Calculated properties

one-shot HSE06 on r2SCAN+rVV10 orbitals and geometries gives a vacuum-separated HfO2 (-111) slab containing 6 cation layers and constructed from the monoclinic structure (space group P21/c) (with 2 H2O taken up on each face, doped with 1 Al for Hf and 1 interstitial H per 44 Å² cell, dopants in the middle layers) (remark: not checked against measurements) a solution energy (taking up corundum and H2O and giving off monoclinic HfO2) of 1.207 eV per Al.
r2SCAN on r2SCAN+rVV10 geometries gives a free-standing (111) film of 6 cation layers cut from monoclinic (P21/c) ZrO2 (bare, doped with 2 Al for Zr and 1 O vacancy per 49 Å² cell, dopants in the outermost cation layer) (remark: not checked against measurements) a solution energy (taking up corundum and giving off monoclinic ZrO2) of 0.643 eV per Al and a change on doping in the vacuum-level step (face near the dopants minus far face) of 0.28 eV.
r2SCAN on r2SCAN+rVV10 geometries predicts that a free-standing rutile (P42/mnm) TiO2(110) slab with 6 cation layers (Al,F co-doped 2×1 cell, 1 Al on Ti and 1 F on O per 38 Å² cell, bare, dopants in the second cation layer) (remark: not checked against measurements) has a solution energy (taking up corundum and HF and giving off rutile TiO2 and H2O) of -0.676 eV per Al and a change on doping in the vacuum-level step (face near the dopants minus far face) of -0.09 eV.